Simulation summary

With transition-state theory on r²SCAN+rVV10, we obtain for a single Al adatom at a close-packed step of Cu(100) (remark: this method missed its lab check on barriers; the prefactor is assumed, and may be tenfold off) a single-path rate of adatom descent at the step via atomic exchange at 25 °C of 1.2e+06 s⁻¹, a single-path rate of adatom descent at the step via atomic exchange at 100 °C of 2.6e+07 s⁻¹, a single-path rate of adatom descent at the step via atomic exchange at 250 °C of 9.3e+08 s⁻¹ and a single-path rate of adatom descent at the step via atomic exchange at 400 °C of 6.7e+09 s⁻¹.